DFT results

Calculations on Y3Sn2Ge2 [#63] with BLYP (remark: doubtful: it includes the strain energy of another functional's geometry) yield a ΔH_mix relative to Y3Ge4 (Cmcm) and Y3Sn4 (Cmcm) of 2.856 meV per atom.